Simulation summary

We ran DFT (r2SCAN) on Ni2Al2Si (nickel aluminum silicide) (space group No. 164) and found that its net magnetic moment is 0.00 μB/atom. When SrCu2S2 (strontium copper sulfide) (space group No. 69) is calculated with DFT (r2SCAN), the calculated band gap is 1.13 eV.